Computed values

Calculations on the surface reaction Ti(CH3)* + H* → Ti* + CH4* on the Al-terminated Al3Ti(110) surface with RPBE//rev-vdW-DF2 (remark: this method puts whole depositions too far uphill) yield a reaction energy (each species adsorbed separately) of -0.26 eV.
With PBEsol, we obtain for As on the Si site at the (114)[1-10] symmetric tilt grain boundary in C11b WSi2 (solute coverage of one atom per 0.82 nm²) (remark: not checked against measurements) a Rice-Wang change in the work of separation per solute atom (negative if embrittling) (solute at its most stable site on either fracture surface) of -1.31 eV.
Calculations on an O vacancy with 2 N in place of 2 O beside it near the interface of amorphous Al2O3 on amorphous InGa3Zn2O8 (0.7 Å into the amorphous Al2O3 from interface 1) with r²SCAN (remark: one site in one model; the glass itself may hold the carrier; includes a wider rearrangement of the stack; the same calculation in HSE06 missed its lab check) yield a transition level above valence band of amorphous InGa3Zn2O8 (+2/0) of 1.14 eV.
Calculations on an O atom (bonded to 4 In; 3.98 Å from the defect) at interstitial H (charge -1; as a hydroxyl; nearest metals In at 2.6 Å, In at 2.7 Å, In at 3.0 Å, In at 3.2 Å and In at 3.2 Å) in amorphous In2O3 with r²SCAN (remark: not checked against measurements; a learned potential made the glass; it may ionize in a larger cell; metals trap two of the electrons, and in HSE06 such forms are almost never as stable as charge +1; includes a lasting rearrangement of the glass; without the cell's charged background, about 0.2 eV higher per unit of positive charge; with the core hole its sign may differ) yield an initial-state O 1s binding-energy shift (relative to its element's mean in the defect-free film) of 0.31 eV and an initial-state O 1s binding-energy shift (relative to the same atom without the defect) of 0.09 eV.
Calculations on the gas-phase dissociative electron attachment e⁻ + GeHMe2 → GeHMe⁻ + CH3 with ωB97M-V//ωB97X-D3(BJ) (remark: not checked against measurements) yield a thermochemical threshold energy at 0 K of 1.37 eV.
With PBEsol, we obtain for beryllium-doped wurtzite ZnO (4.17% of cation sites) (zero stress, one Zn46Be2O48 special quasirandom structure (SQS), single-domain) (remark: not checked against measurements) a piezoelectric constant e33 of 1.22 C/m², a piezoelectric constant e31 of -0.64 C/m², a piezoelectric constant e15 of -0.49 C/m² and a piezoelectric constant e31,f of a clamped film of -1.24 C/m².
Calculations on the gas-phase dissociative electron attachment e⁻ + CF3C≡CH → CF2CCH + F⁻ (parent molecule: 3,3,3-trifluoropropyne) with PBE0-D3(BJ)//ωB97X-D3(BJ) (remark: not checked against measurements) yield a thermochemical threshold energy at 0 K of 1.49 eV.
With HSE06-D3//r²SCAN+rVV10, we obtain for TiCl4 adsorbed on bare InAs(110) (coverage 0.64 per nm², intact) (remark: the same calculation in r2SCAN+rVV10 missed its lab check) an adsorption energy (negative if bound) of -1.32 eV.
With transition-state theory on ωB97M-V//r²SCAN+rVV10, we obtain for the reaction Ru(C6H6)(chd·H)* + H2 → RuH(C6H6)(chd·H)* + H* (with that H on an atom that held the fragment) on methylated amorphous SiO2 (a model of SiOCH), with 2.8 Si-CH3 and 1.4 OH per nm², carrying the product of O-H* + Ru(C6H6)(chd) → O-Ru(C6H6)(chd·H)* (10 Pa gas pressure, 1.45 nm² cell) (remark: not checked against measurements; a lower path may exist; one patch of a glass that a learned potential made; the slab may have a lower form; with estimated vibrations) a log10 of the rate constant of the reaction from the adsorbed state in s⁻¹ (250 °C) of -2.3.
With harmonic transition-state theory on optB88-vdW//rev-vdW-DF2, we obtain for the reaction acac* → CH3C(O)CC(CH3)O* + H* on Al/Ni-terminated NiAl(110) (acac: acetylacetonate) (remark: the same calculation in rev-vdW-DF2 missed its lab check on barriers) a log10 of the forward rate constant in s⁻¹ (200 °C) of 5.4, a log10 of the forward rate constant in s⁻¹ (300 °C) of 6.6, a log10 of the forward rate constant in s⁻¹ (400 °C) of 7.4 and a log10 of the backward rate constant in s⁻¹ (300 °C, per site at unit coverages) of 7.1.
Calculations on CH3C(CH)NC(CH3)(O)NC(CH2)CH2* → CH3C(CH)NC(CH3)NC(CH2)CH2* + O* on Cu(111) with rev-vdW-DF2 (remark: this method missed its lab check) yield an activation barrier from the adsorbed reactant of 0.32 eV.
With r²SCAN+rVV10, we obtain for a 6-atom molybdenum nucleus on the clean TaC(100) surface (not reacted with the substrate) (remark: this method missed its lab check; a larger cell may hold a lower, longer shape; the program warned about an electronic state) an energy of the heaped or upright form less the flat-lying form of 1.01 eV.
With r²SCAN+rVV10, we obtain for Si substituting for Ga at the 180° domain wall on (10-10) in wurtzite GaN (inversion boundary IDB* with zigzag structure, defect with q = +1, periodic wall area 99 Å² per defect, wall moved without bending) (remark: not checked against measurements; uncorrected for its images' field, which can attract the wall) a barrier for the wall to step through the defect (easier direction) of 3.813 eV, a barrier for the wall to step through the defect (harder direction) of 3.979 eV, a highest overall climb for the wall to pass the defect (easier direction) of 3.813 eV and a highest overall climb for the wall to pass the defect (harder direction) of 3.979 eV.
With B2GP-PLYP-D3(BJ)//ωB97X-D3(BJ), we obtain for the process e⁻ + ZrCl3(OAc) → ZrCl3 + OAc⁻ (dissociative attachment, gas phase) (remark: not checked against measurements) a thermochemical threshold energy at 0 K of 2.21 eV.
Calculations on an unsupported 6-cation-layer (010) slab cleaved from ferroelectric o-HfO2 (Pca21) (bulk P along [001], H2O surface density of 4 per 26 Å² on each of the two faces) with one-shot HSE06 on r²SCAN+rVV10 orbitals and geometries (remark: not checked against measurements; some molecules are loosely bound and turn easily; sensitive to the arrangement of H; the k-mesh can miss a band edge) yield an ionisation energy (mean of both faces) of 8.66 eV, an electron affinity (mean of both faces) of 2.32 eV and a calculated band gap (counting any surface states) of 6.34 eV.
With HSE06 on r²SCAN geometries, we obtain for a Zn atom (neighbours O at 1.94, 1.96, 2.00 and 2.09 Å; nearest metal Ga at 2.86 Å; 4.67 Å from the defect) at an O vacancy holding one H (charge 0; as H on metal; the missing O was bonded to 1 Ga and 3 Zn; nearest metals Ga at 1.7 Å, Zn at 2.1 Å, Zn at 2.1 Å, Zn at 2.5 Å and Ga at 3.2 Å) in amorphous Ga-Zn mixed oxide with a molar Ga-to-Zn ratio of 1:5 (remark: a learned potential made the glass; this form is never the stable one in HSE06) a net s spin on the atom (in its PAW sphere) of 0.001 electrons, a net p spin on the atom (in its PAW sphere) of 0.001 electrons and a net d spin on the atom (in its PAW sphere) of 0.001 electrons.
Calculations on the etch step (*Si)2(*SiH)SiF + HF(g) → (*Si)(*SiH)SiF2 + *SiH (HF breaking the Si-Si back bond; biaxially strained by +2%) on (2×1)-reconstructed Si(100) surface with each dimer atom capped by a single H (1.23 nm² supercell) with transition-state theory on rev-vdW-DF2//r²SCAN+rVV10 (remark: r2SCAN+rVV10 missed its lab check on barriers) yield a log10 of the rate of crossing the barrier in s⁻¹ (from the gas at 1 Torr, per free site, 25 °C) of -14.6, a log10 of the rate of crossing the barrier in s⁻¹ (from the gas at 1 Torr, per free site, 250 °C) of -7.1, a log10 of the rate of crossing the barrier in s⁻¹ (from the gas at 1 Torr, per free site, 600 °C) of -2.9, a log10 of the rate constant of crossing the barrier in s⁻¹ (from the adsorbed state, 25 °C) of -10.8, a log10 of the rate constant of crossing the barrier in s⁻¹ (from the adsorbed state, 250 °C) of -1.0 and a log10 of the rate constant of crossing the barrier in s⁻¹ (from the adsorbed state, 600 °C) of 4.2.
Calculations on an O atom (bonded to 4 In; to 3 In without the defect; 2.76 Å from the defect) at interstitial H (charge -1; as H on metal; nearest metals In at 1.8 Å, Zn at 2.3 Å, In at 2.8 Å, Zn at 3.0 Å and Zn at 3.1 Å) in amorphous In-Ga-Zn oxide (In:Ga:Zn = 4:2:3) with r²SCAN (remark: such values missed their lab check; a learned potential made the glass; usually not the lowest form at this charge; the sign means little, as η is near 1) yield a quadrupole coupling C_Q of ¹⁷O of 1.07 MHz and a field-gradient asymmetry η of 0.99.
With ωB97M-V with measured sublimation enthalpies and rev-vdW-DF2's formation energy of the solid, we obtain for the reaction Sc(Me-amd)Cp2(g) + 4 [Al(CH3)2Cl]2(g) → Al3Sc(s) + AlCp(g) + 4 Al(CH3)Cl2(g) + 17/5 CpH(g) + CH3NCCH2(g) + HCN(g) + 59/5 H2(g) (Me-amd: N,N'-dimethylacetamidinate) (remark: this method missed its lab check) a reaction enthalpy at 298 K of 18.83 eV.
Calculations on an interstitial Sn atom in OSG (SiCOH) with two methyl groups per three Si atoms (q = 0 e, averaged over the simulation cells) with r²SCAN (remark: the glass is a bond-switching model) yield a Bader charge of Sn (at the start of migration) of 1.07 e, a net spin moment (at the start of migration) of 0 μB, a distance from Sn to its nearest atom (at the start of migration) of 1.76 Å and a strain energy of the glass (at the start of migration) of 6.08 eV.
Calculations on the asymmetric 48.2° grain boundary (5 -7 1)/(-1 -1 1) (Σ15) in L12 Al3Lu with RPBE (remark: not checked against measurements) yield a grain boundary energy of 0.75 J/m².
Calculations on polar orthorhombic HfO2 whose cation sites are 3.12% La and 3.12% Sc, with 1.56% of the O sites vacant to compensate (no applied stress, Hf30LaScO63 quasirandom supercell (one configuration), homogeneous reversal via polar-spacer layer interchange) with HSE06 on r²SCAN+rVV10 geometries (remark: another path to the same state is lower) yield a calculated band gap (at the transition state) of 5.14 eV.
With DD-PBE0 on HSE06 geometries, we obtain for N_Si in β-trisilicon tetranitride (P6_3/m) (charge -2, spin 1/2, about C1 symmetry, nucleus: N with 1 N at 1.43 Å and 2 Si at 1.73 to 1.78 Å, 1.43 Å from the atom with the most spin) an isotropic ¹⁴N hyperfine coupling a of -3.54 MHz, an axial ¹⁴N hyperfine coupling b (A∥ = a + 2b) of 3.74 MHz, a quadrupole coupling eQVzz/h of ¹⁴N of 4.18 MHz and a net spin on the atom (in its Voronoi cell) of 0.065 electrons.
Calculations on the gas-phase dissociative electron attachment e⁻ + GeH2Me2 → GeHMe2⁻ + H with ωB97M-V//ωB97X-D3(BJ) (remark: not checked against measurements) yield a thermochemical threshold energy at 0 K of 2.32 eV.
Calculations on the bond-breaking step MoCl5* → MoCl4* + Cl* on boron-precovered molybdenum (110), 23.2 B nm⁻² (1.12 nm² surface supercell) with RPBE//rev-vdW-DF2 (remark: the saddle is mainly another motion than the bond's breaking; further bonds break past the saddle) yield an activation barrier from the adsorbed reactant of 0.49 eV and an energy of the transition state relative to the gas-phase reactant of 0.17 eV.
With LAK on r²SCAN geometries, we obtain for an O atom (bonded to 2 In and 1 Ga at 1.86 to 2.12 Å) in amorphous phase of In-Ga-Zn-O with 2:2:1 cation stoichiometry (non-defective cell, melt-quench realization 1) (remark: such values missed their lab check; a learned potential made the glass) a quadrupole coupling C_Q of ¹⁷O of 5.17 MHz.
With r²SCAN + a Boltzmann size-effect model, we obtain for tetragonal Ru2Al3 (I4/mmm) ((110) surface orientation, in-plane transport direction orthogonal to [1-10], no grain boundaries, purely diffuse surface scattering) (remark: not checked against measurements; its bulk resistivity comes from a calculation that missed its lab check) a thin-film resistivity at 295 K (5 nm thick) of 55.7 μΩ cm, a thin-film resistivity at 295 K (10 nm thick) of 39.5 μΩ cm and a thin-film resistivity at 295 K (20 nm thick) of 30.3 μΩ cm.
Calculations on the reaction [C6H13S]* + HfCp(NMe2)3 → NMe2* + [C6H13S]Hf(C5H5)(NMe2)2 (HfCp(NMe2)3 = (cyclopentadienyl)tris(dimethylamido)hafnium) at a full inhibitor layer of hexanethiol (bound by HexSH → C6H13S* + ½ H2; 5.7 per nm²), less one molecule per cell, on clean ruthenium (0001) surface (1.57 nm² surface unit cell) with optB88-vdW//r²SCAN+rVV10 (remark: not checked against measurements; from a constrained structure, not a true saddle) yield a transition-state energy (relative to the separated reactants) of 5.34 eV and an activation barrier (from the adsorbed state) of 6.33 eV.
With r²SCAN+rVV10, we obtain for one W atom on free-standing monolayer 1H-MoSe2 with a vacancy of one Mo and three of its Se neighbours (cut from the upper face) (where it lands from below) a Bader charge of W of 0.70 e, a Hirshfeld moment of W of 0.00 μB, a net spin moment of 0 μB, a shortest W-Se distance of 2.45 Å and a shortest W-Mo distance of 3.00 Å.
With optB88-vdW//r²SCAN+rVV10, we obtain for the reaction HfCpCl3 → Hf(C5H5)Cl2* + Cl* (HfCpCl3 = trichloro(cyclopentadienyl)hafnium) at a full inhibitor layer of acetic acid (bound by AcOH → C2H3O2* + ½ H2; 7.4 per nm²), less one molecule per cell, on clean tungsten (110) surface (1.48 nm² surface unit cell) (remark: not checked against measurements; a product has no bond to the surface, and might desorb; the inhibitors move aside, over an unknown barrier) a reaction energy (from the separated reactants to the adsorbed products) of 1.26 eV.
With r²SCAN+rVV10, we obtain for an orthorhombic (Pca2_1) Hf0.5Zr0.5O2(001) ferroelectric capacitor with Ir(110) electrodes at zero bias (8 cation planes thick, ordered alloy, fcc Ir strained to fit the film, abrupt single-domain model, polarization counted from cubic fluorite, polarized from bottom to top, with one O vacancy in the outermost layer at the bottom interface, one per 79 Å², neutral cell, planes counted from the interface that the polarization points away from) (remark: not checked against measurements) a density of states at the Fermi level in cation plane 7 of 0.0051 per eV per cation and a density of states at the Fermi level in cation plane 8 of 0.094 per eV per cation.
With B2GP-PLYP-D3(BJ)//ωB97X-D3(BJ), we obtain for the gas-phase dissociation Ti(OiPr)4 → Ti(OiPr)3 + OiPr (remark: not checked against measurements) a bond dissociation energy at 0 K of 4.36 eV.